At the r2SCAN level, CaS5Ti2 [C2] shows an average distance from the S site to its first coordination shell of 2.411 angstrom.

At the HSE06 level, MgSSe3Sn3 [R3m] (constrained to the Sn3CdSSe3 lattice) shows a calculated energy band gap of 0.4 eV.

At the r2SCAN level, Ta4ZnC2S [P-6m2] shows a calculated density of 12.64 g/cc, a ⟨dNN⟩ of 2.307 angstrom, an a-axis length of 3.197 angstrom, a unit-cell edge length c of 12.54 angstrom and a mean distance d_avg of the 3 nearest atoms from the Ta site of 2.182 angstrom.

At the r2SCAN level, Hf2N [I41/amd] shows a ΔE (vs. P-3m1 phase) of 42.53 meV atom⁻¹.

At the optB88-vdW level, LaY3PSbBi2 [Pm] (remark: doubtful: it includes the strain energy of another functional's geometry) shows a mixing energy relative to La4PSbBi2 and Y4PSbBi2 in the P2/m structure of 4.441 meV atom⁻¹.

According to HSE06, Al3N4Y [R3m] has a calculated minimum direct band gap of 3.966 eV.

At the SevenNet-0 (machine-learned potential) level, Ga4Pt2Sc [R-3m] (remark: without LO-TO splitting) shows a highest Γ-point phonon frequency of 205 cm^-1.

According to PET-OMat-S (machine-learned potential), GeIrLa [P4/nmm] has a volume of 22 Å3/atom.

According to PBEsol+D3, AlBGa2N4 [P-42m] ((001) biaxial strain, ε = +1.5%) has a ΔE vs. the undeformed cell of 4.253 meV atom⁻¹ and a mean in-plane stress (negative in compression) of 4.920 GPa.

At the N12 level, BaO6Ta2 [Pbam] shows a heat of formation of -3.0 eV atom⁻¹.

At the HISS+SOC level, AlH3Na3Sb3Sc2 [R3] shows a volume of 22 Å3/atom.

According to PBEsol, GaPSr [P4/nmm] has a volume of 26 Å3/atom.

According to r2SCAN, GaInN4ZnZr [Pm] has a heat of formation of -0.6 eV atom⁻¹.

According to r2SCAN+D3(BJ), INU [P4/nmm] has a heat of formation of -1.7 eV atom⁻¹.

At the HSEsol level, Au3Ba [R-3m] shows a N(E) within ~0.2 eV of EF of 0.248 states/eV per atom.

According to r2SCAN50, ClSbSr4Te2 [I4/mmm] ((100) biaxial strain, ε = -1.2%) has a calculated minimum direct band gap of 3.680 eV.